crystal, case, method, average nearest-neighbor distance [angstrom], slab thickness between the outermost nuclei [angstrom], minimum interatomic distance [angstrom]
hexagonal perovskite MgCsCl3 (11-20) surface, 7.5 Å thin film, DFT-PBE, 2.694, 6.747, 2.445